Simulation summary

We ran r2SCAN on the (110) surface of LiCN in Pnma (10.1 Å film) and found that its ionisation energy is 7.62 eV. We ran SG4 on the (110) surface plane of Y<sub>2</sub>AuP<sub>2</sub>O in C2/m, No. 12 (film 11.5 angstroms in thickness) and found that its ionisation energy is 3.26 eV. We ran sX-LDA on a neutral I vacancy defect (Vac<sub>I</sub>) (site 2 of 2) in a sheet of ZrI<sub>2</sub> (36 atoms per supercell) (remark: doubtful) and found that its ionisation energy is 4.21 eV. We ran PBEsol on the (010) surface plane of Pb<sub>2</sub>Sn<sub>2</sub>SeTe<sub>3</sub> in C2/m, No. 12 (film 8.9 angstroms in thickness) and found that its ionisation energy is 4.45 eV. We ran HSE06+D3 on a sheet of ZnTe in R-3m (3 layers) and found that its ionisation energy is 5.58 eV. Experiment gives ZnTe (cubic) an ionisation energy of 5.76 eV (298 K, photoelectric threshold). When the (100) surface plane of Cd<sub>3</sub>Zn<sub>2</sub>SeTe<sub>4</sub> in I-4m2, No. 119 (film 6.6 angstroms in thickness) is calculated with LDA, the ionisation energy is 5.39 eV. When a sheet of SnGeSe3 in P21/c (1 layer) is calculated with LDA, the ionisation energy is 5.50 eV. When an ultrathin sheet of Ca<sub>2</sub>SCl<sub>2</sub> in R-3m, No. 166 (3-layer slab) is calculated with LDA, the ionisation energy is 7.38 eV. We ran HISS on the (010) surface plane of MgCdZnSe<sub>3</sub> in Imm2, No. 44 (film 8.3 angstroms in thickness) and found that its ionisation energy is 6.76 eV. When the (100) surface plane of BaAgBi in P4/nmm, No. 129 (film 12.4 angstroms in thickness) is calculated with r2SCAN, the ionisation energy is 3.20 eV. We ran HSE06 on the (010) surface of ScBiSe3 in P21/m (5.9 Å film) and found that its ionisation energy is 5.43 eV. We ran HISS on the (11-20) surface plane of RbMgRhCl<sub>6</sub> in P312, No. 149 (film 6.2 angstroms in thickness) and found that its ionisation energy is 8.66 eV. When the (100) surface plane of AcHO<sub>2</sub> in P2<sub>1</sub>/m, No. 11 (film 13.0 angstroms in thickness) is calculated with BEEF-vdW, the ionisation energy is 4.76 eV. When the (100) surface plane of KCuO<sub>2</sub> in Cmcm, No. 63 (film 4.5 angstroms in thickness) is calculated with PBEsol, the ionisation energy is 3.30 eV. When the (10-11) surface plane of MgBe<sub>2</sub>P<sub>2</sub> in P-3m1, No. 164 (film 14.0 angstroms in thickness) is calculated with PBEsol, the ionisation energy is 4.19 eV. When the (010) surface plane of Sr<sub>5</sub>N<sub>2</sub>S<sub>2</sub> in C2/m, No. 12 (film 9.7 angstroms in thickness) is calculated with HISS, the ionisation energy is 3.58 eV. We ran rSCAN on the (010) surface plane of CaAs<sub>2</sub> in Pnma, No. 62 (film 9.4 angstroms in thickness) and found that its ionisation energy is 4.10 eV. We ran LDA on the (110) surface plane of RbLiO in Pnma, No. 62 (film 9.2 angstroms in thickness) and found that its ionisation energy is 2.54 eV. We ran r2SCAN+rVV10 on the (001) surface plane of Y<sub>6</sub>NiBr<sub>10</sub> in P-1, No. 2 (film 8.3 angstroms in thickness) and found that its ionisation energy is 4.06 eV. We ran r2SCAN on an ultrathin sheet of Bi<sub>2</sub>Te<sub>3</sub> and found that its ionisation energy is 5.48 eV. When the (100) surface of AgCuHgSiS4 in I-4 (8.3 Å film) is calculated with HSE06, the ionisation energy is 6.23 eV. When the (11-20) surface of MgHg2ZnS4 in R3m (8.0 Å film) is calculated with HSE06, the ionisation energy is 6.55 eV. We ran r2SCAN+D3(BJ)-ATM on an ultrathin sheet of In<sub>5</sub>Ga<sub>3</sub>Te<sub>4</sub>Se<sub>4</sub> in Cm, No. 8 (2-layer slab) (remark: doubtful) and found that its ionisation energy is 5.27 eV. We ran PBEsol on the (11-20) surface of CuGePS in R3m (7.5 Å film) and found that its ionisation energy is 5.18 eV. When Se replacing Br (Se<sub>Br</sub>) (next to 1 Ca and 2 Pb) in a sheet of Ca<sub>2</sub>PbBr<sub>6</sub> (1 of 18 replaced) is calculated with HSEsol, the ionisation energy is 7.11 eV. When a film with its surfaces parallel to the (001) planes of TlCO2H (thickness of about 9 Å, with substitution of the outermost O by Se) is calculated with HSE06, the ionisation energy is 6.18 eV. When the (11-20) surface plane of MgCdS<sub>2</sub> in R3m, No. 160 (film 8.1 angstroms in thickness) is calculated with TASK, the ionisation energy is 6.43 eV. We ran HSE06 on the (100) surface plane of BaZrN<sub>2</sub> in P4/nmm, No. 129 (film 10.3 angstroms in thickness) and found that its ionisation energy is 3.21 eV. When the (010) surface of LuO2 in C2/m (7.1 Å film) is calculated with LDA, the ionisation energy is 4.57 eV. When an ultrathin sheet of SbTeCl in P3m1, No. 156 (1 ML) is calculated with HISS+SOC (remark: doubtful), the ionisation energy is 7.36 eV. When the (100) surface plane of GaAl<sub>4</sub>P<sub>2</sub>As<sub>3</sub> in I-4m2, No. 119 (film 7.9 angstroms in thickness) is calculated with r2SCAN+rVV10, the ionisation energy is 5.70 eV. When the (001) surface plane of CdSnGe<sub>2</sub>O<sub>6</sub> in C2/c, No. 15 (film 5.3 angstroms in thickness) is calculated with HISS, the ionisation energy is 7.18 eV.